Simulation summary

GGA-PBE run on Sc2InN3 (C2/m), (100) surface plane, thickness t = 20.4 Å finished: calculated energy band gap = 0.82 eV
GGA-PBE run on In4Ga2ScAlN8 (C2) finished: calculated energy band gap = 1.10 eV